Calculated properties

We ran GGA-PBE on a 2D form of SnBiSbTe4 and found that its ionization potential is 5.06 eV.
We ran GGA-PBE on CuAu (space group Pm-3m) and found that its D(E) averaged from about 0.2 eV below to about 0.2 eV above EF is 0.277 states/eV per atom and its Fermi-surface average of vF is 12.93 10⁵ m/s.
We ran r²SCAN on cubic BaTiO3 (space group Pm-3m) (at 4 GPa, started as Pm-3m) and found that its modulus of rigidity (Hill average) is 126.7 GPa, its polycrystalline Young's modulus (Hill) is 313.4 GPa, its elastic constant C11 is 347.0 GPa, its elastic constant C12 is 124.5 GPa and its elastic constant C44 is 138.1 GPa. Experimentally, BaTiO3 (P4mm) at ambient pressure has a shear modulus of 37 GPa (298 K). Experimentally, BaTiO3 (cubic, Pm-3m) at ambient pressure has a Young's modulus of 120 GPa (ceramic, above Tc), a C11 of 214 GPa, a C12 of 140 GPa and a C44 of 108 GPa (single crystal, paraelectric phase).
When LiHNb2O6 (space group R3) (at 3 GPa) is calculated with GGA-PBE, the calculated E_gap is 3.00 eV.
When NaYF4 (space group R-3m) is calculated with GGA-PBEsol, the bulk modulus B is 54 GPa.
When LuGaPAs (space group Pmm2) (biaxial ε∥ = -1.6%, (010) plane) is calculated with GGA-PBEsol, the length of lattice vector a is 3.985 Å, the cell parameter along the b axis is 4.191 Å, the length of lattice vector c is 6.004 Å, the calculated density is 5.806 g cm⁻³, the mean nearest-neighbour (NN) spacing is 2.468 Å and the shortest Lu–X distance (X in the first shell) is 2.619 Å.
We ran r2SCAN+D3(BJ) on BiSb3SeTe5 (space group Cm) (biaxial ε∥ = -2%, (001) plane) and found that its length of lattice vector a is 7.238 Å, its cell parameter along the b axis is 4.180 Å, its length of lattice vector c is 21.08 Å, its calculated density is 6.771 g cm⁻³, its mean nearest-neighbour (NN) spacing is 3.002 Å and its shortest Te–X distance (X in the first shell) is 2.971 Å.
We ran r²SCAN on InGa3As2Sb2 (space group P3m1) (biaxial ε∥ = +2.4%, (0001) plane) (remark: without LO-TO splitting) and found that its ω_max(Γ) is 242 1/cm.